Simulation summary

1. orthorhombic Cs2 Pd1 S2 (Cmc2₁, orthorhombic), (100) surface, film thickness 5.5 Å: r²SCAN+D3(BJ) work function 2.1 eV